Simulation summary

Calculations on an F atom (bonded to C) of intact adsorbed CH2F2 on HfO₂(-111) (monoclinic, hydroxylated, 2.3 terminal OH nm⁻² + 2.3 bridging OH nm⁻²) (adsorbed at a surface density of 0.76 × 10¹⁴ per cm²) with r²SCAN ΔSCF on r²SCAN+rVV10 geometries (remark: not checked against measurements) yield a F 1s binding energy shift relative to F bonded to C in gas-phase CH₂F₂ of -0.61 eV, a F 1s BE shift, initial-state part (reference: F bonded to C in gas-phase CH₂F₂) of 0.71 eV and a final-state contribution to the F 1s core-level shift relative to F bonded to C in gas-phase CH₂F₂ of -1.32 eV.

With PBEsol ΔSCF on r²SCAN+rVV10 geometries, we obtain for an F atom (bonded to Ti of the surface) of the adsorbed product of the step WF6 → WF5* + F* on TiN(100) (clean surface) (adsorbed at a surface density of 0.86 × 10¹⁴ per cm²) (remark: not checked against measurements; the program warned about the relaxation's electronic state; the product may have lower forms) a F 1s binding energy shift relative to F bonded to W in gas-phase WF₆ (work function of the adsorbate-free surface added) of -6.54 eV.

Calculations on an F atom (bonded to C; one of 7 alike) of intact adsorbed octafluorocyclobutane on bare C54-TiSi2(001) (coverage 0.64 per nm²) with r²SCAN ΔSCF on r²SCAN+rVV10 geometries (remark: not checked against measurements; the thin slab distorts; the surface is metastable, as it has a lower form; at best metastable, as a reacted form is lower; a charge-transfer final state, so the main line may lie higher) yield a F 1s binding energy shift relative to F bonded to C in gas-phase C₄F₈ (work function of the adsorbate-free surface added) of -1.98 eV and a F 1s BE shift due to final-state effects, referenced to F bound to C in C₄F₈ vapor (WF of the adsorbate-free surface added to the BE) of -2.26 eV.